DFT results

We ran DFT (PBEsol) on BeMg3SeS3 in Cm and found that its bulk modulus is 60 GPa.